Vac_Au^0 (next to 8 Au and 4 V) in tetragonal VAu6Ag (P4/mmm) (supercell size: 32 atoms) was studied in r²SCAN+rVV10, where its DOS within ~0.4 eV of EF equals 0.575 states/eV per atom, its net spin magnetization integrated over the cell equals 0.000 μB and its highest spin magnetic moment among all atomic sites equals 2.688 μB.